Computed values

Formula & Case & Theory & Remark & Result \\
\hline
the gas-phase reaction Hf(vinyl)(OMe)3 → Hf(OMe)3 + vinyl & - & a collision-limit estimate on ωB97M(2)//PBE0-D3(BJ) & not checked against measurements & log10 of the upper limit to the high-pressure-limit rate constant (s⁻¹) at 200 °C -20.1; log10 of the upper limit to the high-pressure-limit rate constant (s⁻¹) at 300 °C -13.2; log10 of the upper limit to the high-pressure-limit rate constant (s⁻¹) at 400 °C -8.3 \\
gas-phase reaction La(OMe)3 → La(OMe)2 + OMe & - & a collision-limit estimate on PBE0-D3(BJ) & not checked against measurements & log10 of the upper limit to the high-pressure-limit rate constant (s⁻¹) at 200 °C -28.7; log10 of the upper limit to the high-pressure-limit rate constant (s⁻¹) at 300 °C -20.5; log10 of the upper limit to the high-pressure-limit rate constant (s⁻¹) at 400 °C -14.7 \\
gas-phase reaction Ge(iPr-amd)2 → Ge(iPr-amd) + iPr-amd & iPr-amd: N,N'-diisopropylacetamidinato & a collision-limit estimate on PBE0-D3(BJ) & not checked against measurements & log10 of the upper limit to the high-pressure-limit rate constant (s⁻¹) at 400 °C 0.4 \\
gas-phase reaction In(OAc)3 → In(OAc)2 + OAc & - & a collision-limit estimate on PBE0-D3(BJ) & not checked against measurements & log10 of the upper limit to the high-pressure-limit rate constant (s⁻¹) at 200 °C -21.5; log10 of the upper limit to the high-pressure-limit rate constant (s⁻¹) at 300 °C -14.1; log10 of the upper limit to the high-pressure-limit rate constant (s⁻¹) at 400 °C -9.0 \\
gas-phase reaction TiCl3(O2CH) → TiCl3 + O2CH & - & a collision-limit estimate on CCSD(T)//PBE0-D3(BJ) & not checked against measurements; a large T1 diagnostic; the program warned about an electronic state & log10 of the upper limit to the high-pressure-limit rate constant (s⁻¹) at 200 °C -25.2; log10 of the upper limit to the high-pressure-limit rate constant (s⁻¹) at 300 °C -17.5; log10 of the upper limit to the high-pressure-limit rate constant (s⁻¹) at 400 °C -12.1 \\
gas-phase reaction MnCp(CO)2(NCMe) → MnCp(CO)(NCMe) + CO & NCMe: acetonitrile & a collision-limit estimate on r2SCAN-D4//PBE0-D3(BJ) & not checked against measurements & log10 of the upper limit to the high-pressure-limit rate constant (s⁻¹) at 200 °C -2.9; log10 of the upper limit to the high-pressure-limit rate constant (s⁻¹) at 300 °C 1.0 \\
gas-phase reaction [Ba(OMe)2]2 → 2 Ba(OMe)2 & - & a collision-limit estimate on ωB97M-V//PBE0-D3(BJ) & not checked against measurements & log10 of the upper limit to the high-pressure-limit rate constant (s⁻¹) at 200 °C -3.5; log10 of the upper limit to the high-pressure-limit rate constant (s⁻¹) at 300 °C 0.5; log10 of the upper limit to the high-pressure-limit rate constant (s⁻¹) at 400 °C 3.3 \\
gas-phase reaction [AlCl2(OAc)]2 → 2 AlCl2(OAc) & - & a collision-limit estimate on PBE0-D3(BJ) & not checked against measurements & log10 of the upper limit to the high-pressure-limit rate constant (s⁻¹) at 200 °C 2.8; log10 of the upper limit to the high-pressure-limit rate constant (s⁻¹) at 300 °C 5.7; log10 of the upper limit to the high-pressure-limit rate constant (s⁻¹) at 400 °C 7.7 \\
gas-phase reaction Fe(CO)4(CNMe) → Fe(CO)3(CNMe) + CO & CNMe: methyl isocyanide & a collision-limit estimate on ωB97M(2)//PBE0-D3(BJ) & not checked against measurements; far from the other functionals; a ground state's spin is unsure & log10 of the upper limit to the high-pressure-limit rate constant (s⁻¹) at 200 °C -9.1; log10 of the upper limit to the high-pressure-limit rate constant (s⁻¹) at 300 °C -4.1; log10 of the upper limit to the high-pressure-limit rate constant (s⁻¹) at 400 °C -0.6 \\
the gas-phase reaction TiBr(OMe)3 → Ti(OMe)3 + Br & - & a collision-limit estimate on CCSD(T)//PBE0-D3(BJ) & not checked against measurements & log10 of the upper limit to the high-pressure-limit rate constant (s⁻¹) at 200 °C -21.7; log10 of the upper limit to the high-pressure-limit rate constant (s⁻¹) at 300 °C -14.8; log10 of the upper limit to the high-pressure-limit rate constant (s⁻¹) at 400 °C -10.0 \\